Calculated properties

HSE gives interstitial O near the interface of SiO2 on Si0.75Ge0.25(110) strained to Si (9.2 Å into the Si0.75Ge0.25 from interface 2, bonded to 2 Si at charge 0) (remark: one site in one model; shallow levels aren't counted) a stable charge state across the Si0.75Ge0.25 band gap of 0.00 e.